| Crystal | Space group | Method | Remark | Heat of formation [eV atom⁻¹] |
|---|---|---|---|---|
| UGeO₄ | No. 141 | r²SCAN | doubtful: it includes the strain energy of another functional's geometry | -2.79 |
| Zn₅MgSe₆ | No. 146 | PBEsol | - | -0.74 |
| LaAlSi2 | P-3m1 | MACE-MPA-0 (machine-learned potential) | - | -0.53 |
| AlCo₃Ti₂ | No. 123 | TPSS | doubtful: it includes the strain energy of another functional's geometry | -0.51 |
| NbZrHfN₂ | No. 160 | r²SCAN | - | -1.53 |
| ZrTi₃C₃ | No. 63 | PBEsol | - | -0.82 |
| CrPt6In | P4/mmm | PBEsol | - | -0.30 |
| Zr₂TiSe₃Te₂S | No. 8 | r²SCAN+D3(BJ) | - | -1.34 |
| TiZr₄C₄ | No. 87 | OFR2 | doubtful: it includes the strain energy of another functional's geometry | -0.94 |
| ordered TlRbTe₀.₅Se₀.₅ | No. 15 | PBEsol | - | -0.57 |
| Li₂Ba₂AsBi | No. 40 | PET-OMAD-S (machine-learned potential) | - | -0.91 |
| HgKN₃O₆ | No. 146 | vdW-DF-cx | - | -0.76 |
| NiFe₂Si | No. 123 | RPA@PBEsol | doubtful: it includes the strain energy of another functional's geometry | -0.26 |
| GaAg₂Co₂Sb | No. 187 | MS1 | doubtful: it includes the strain energy of another functional's geometry | 0.16 |
| U2RhCd8 | P4/mmm | OFR2 | doubtful: it includes the strain energy of another functional's geometry | 0.20 |
| MgSrBa₂S₄ | No. 10 | r²SCAN | - | -2.12 |
| PbGe₂SeTe₂ | No. 139 | LDA | - | -0.19 |
| ordered PbMg₃Se₃.₅S₀.₅ | No. 8 | HSE06 | - | -1.14 |
| GdNiIn4Ge2 | R-3m | PBEsol | - | -0.31 |
| Ag₃RuNb₂ | No. 194 | r²SCAN | - | 0.51 |
| PtRu₃Zr₂Si₂Ge | No. 38 | PBEsol | - | -0.75 |
| PtNiHf₆ | No. 200 | r²SCAN+rVV10 | - | -0.28 |
| C₈H₁₄O₆Se₂ | No. 2 | r²SCAN+D3(BJ) | - | -0.46 |
| CuPdAu7 | P-31m | PBEsol | - | -0.03 |
| Al₄Co₃Ni | No. 123 | r²SCAN | - | -0.59 |
| Pb₃Se₄ | No. 12 | r²SCAN | - | -0.42 |
| VTiTaC3 | Imm2 | WC | doubtful: it includes the strain energy of another functional's geometry | -0.72 |
| Cd3Zn3TeS3Se2 | Cm | r²SCAN+D3(BJ) | doubtful: it includes the strain energy of another functional's geometry | -0.79 |
| Co₃NbGe₂ | No. 194 | r²SCAN | - | -0.23 |
| ordered Ga₀.₂Al₀.₈N | No. 44 | r²SCAN | - | -1.47 |
| Nb₄Ti | No. 69 | MACE-MPA-0 (machine-learned potential) | - | 0.02 |
| PdSnS4 | P2/m | optPBE-vdW | doubtful: it includes the strain energy of another functional's geometry | -0.40 |